According to PBEsol+U, ordered Mg0.5Zn0.5ScAlO4 (space group Imm2, orthorhombic) (remark: doubtful: it includes the strain energy of another functional's geometry) has an energy of mixing from MgZnAl4O8 and MgZnSc4O8 in the F-43m structure of 45.99 meV/atom.